Computed values

Compound; Space group; System; Method; Remark; Result
hexagonal tantalum diboride; No. 191; Rh-on-Ta substitution; optB86b-vdW on r2SCAN geometries; not checked against measurements; heat of solution of rhodium (references: bulk Rh and bulk Ta) 1.81 eV
cubic rhodium aluminide; No. 221; Sn-on-Al substitution, chemical potentials bounded by the elemental phases or spontaneous vacancy formation, competing compounds not considered; PBEsol on r2SCAN geometries; not checked against measurements; "heat of solution of bulk tin at the Rh-rich limit 0.03 eV; heat of solution of bulk tin at the Al-rich limit 1.96 eV"
Ru2Al3; I4/mmm; Ti on Ru's site; DFT (r2SCAN); not checked against measurements; heat of solution of titanium (references: bulk Ti and bulk Ru) 0.99 eV
Co_i in amorphous Zr2Al2O7; -; charge state 0, ground-state site in each structural model, averaged over models; DD-PBE0 on r2SCAN geometries; "not checked against measurements; a learned potential made the glass; charge or spin leaves the guest in some cells"; E_sol vs. isolated Co atom -1.23 eV
Si_i in amorphous Ni55W45; -; relaxed from the largest voids, site-averaged; RPBE on r2SCAN geometries; "not checked against measurements; a learned potential made the glass"; "solution energy referenced to bulk Si -0.93 eV; transition-state solution energy for the easiest hop, relative to bulk silicon 0.42 eV"
hexagonal hafnium diboride; No. 191; Al-on-Hf substitution; optB86b-vdW on r2SCAN geometries; "not checked against measurements; may not be converged with the cell's size"; heat of solution of aluminum (references: bulk Al and bulk Hf) 3.54 eV
Ti2N; P42/mnm; Y on Ti's site; PBEsol on r2SCAN geometries; not checked against measurements; heat of solution of yttrium (references: bulk Y and bulk Ti) 1.99 eV
an extra Ge atom in amorphous SiBCN with 8% H; -; charge 0, mean over cells' lowest sites; PBEsol on r2SCAN geometries; "not checked against measurements; the glass is a bond-switching model; the guest binds to a flaw of the glass in some cells; the glass settled further in some cells; this method may prefer other sites"; "solution energy referenced to bulk Ge -0.16 eV; E_sol vs. isolated Ge atom -4.31 eV"